Calculated properties

At the DFT (PBE) level, HfAlC2 in P4/mmm shows an electronic density of states near the Fermi level (within about 0.2 eV) of 0.602 states/eV per atom and a mean Fermi velocity ⟨vF⟩ of 4.348 10⁵ m/s. According to rev-vdW-DF2, HfMoS2Te2 in No. 156 (-0.8% biaxial strain in the (0001) plane) has an electronic density of states near the Fermi level (within about 0.2 eV) of 0.430 states/eV per atom, an E_strained − E_unstrained of 1.417 meV per atom and an average of the two in-plane principal stresses (tension taken as positive) of -1.066 GPa.